r2SCAN+rVV10 gives GaI$_4$Tl in P2$_1$/c a net magnetization of 0.0 μ_B/atom.
hybrid DFT (HSE06) gives LiORb in Pnma a net magnetization of 0.0 μ_B/atom.
DFT (r2SCAN) gives Al$_{10}$Ca$_4$IrLa$_6$Pd$_{39}$ in Pmmm (remark: the magnetic order is undecided) a net magnetization of 0.0 μ_B/atom.
r2SCAN+rVV10 predicts that CsCuSc$_2$Se$_4$ in Cmcm has a net magnetization of 0.0 μ_B/atom.
HSEsol gives Mg$_3$SSe$_2$ in Cc a net magnetization of 0.0 μ_B/atom.
DFT (r2SCAN) predicts that HfO$_7$V$_2$ in C2 has a net magnetization of 0.0 μ_B/atom.
DFT (r2SCAN) predicts that Nd2HfBO2N3 in Pnma (remark: 4f moments left out) has a net magnetization of 0.0 μ_B/atom.
DFT (r2SCAN) predicts that CaNaO$_4$Sb in Pnma has a net magnetization of 0.0 μ_B/atom.
DFT (r2SCAN) predicts that Na2Ba4Ca3MgB6N12 in C2/m has a net magnetization of 0.0 μ_B/atom.
DFT (r2SCAN) gives CrO$_4$Sr in I4$_1$/a a net magnetization of 0.0 μ_B/atom.
hybrid DFT (HSE06) gives LiCdAlTe3 in Cm a net magnetization of 0.0 μ_B/atom.
DFT (r2SCAN) predicts that KP$_4$Pa$_2$Zr in R$\bar{3}$m has a net magnetization of 0.0 μ_B/atom.
r2SCAN+U gives Co6O12H5 in P-1 a net magnetization of 0.0 μ_B/atom.
DFT (r2SCAN) gives CsHf12B27 in P6/mmm a net magnetization of 0.0 μ_B/atom.
DFT (r2SCAN) gives Cr$_2$CuFe$_6$Te$_6$ in P$\bar{1}$ a net magnetization of 1.6 μ_B/atom.
DFT (r2SCAN) gives Zr(CO$_3$)(OH)$_2$ in P2$_1$ a net magnetization of 0.0 μ_B/atom.